First-principles data

compound; symmetry; case; method; remark; Fermi contact term for ⁶⁹Ga [MHz]; b(⁶⁹Ga) (axial hf term, A∥ = a + 2b) [MHz]
wurtzite gallium nitride; P6_3mc, No. 186; nitrogen monovacancy neighboring a manganese dopant on a gallium site, charge 0, spin 5/2, about Cs symmetry, nucleus: Ga with 4 N at 1.92 to 1.96 Å, 3.18 Å from the atom with the most spin, mean of 2 alike; DD-PBE0 on HSE06 geometries; the isotropic part lacks core polarization; 9.38; 0.71
β-gallium oxide; -; tungsten dopant on a gallium site, charge +1, spin 1, on the Ga site with 6 O at a mean 2.00 Å, about C1 symmetry, nucleus: Ga with 4 O at 1.82 to 1.87 Å, 3.36 Å from the atom with the most spin; DD-PBE0 on HSE06 geometries; the isotropic part lacks core polarization; 38.7; 1.62
zinc-blende GaAs; F-43m; Co on Ga's site, charge -1, spin 3/2, about Td symmetry, nucleus: Ga with 4 As at 2.45 to 2.46 Å, 6.92 Å from the atom with the most spin, mean of 12 alike; PBEsol on HSE06 geometries; the isotropic part lacks core polarization; 1.75; 0.11
3C-gallium phosphide; -; technetium dopant on a gallium site, charge -1, spin 1/2, about C3v symmetry, nucleus: Ga with 4 P at 2.37 Å, 3.81 Å from the atom with the most spin, mean of 6 alike; HSE06; the isotropic part lacks core polarization; 25.5; 1.02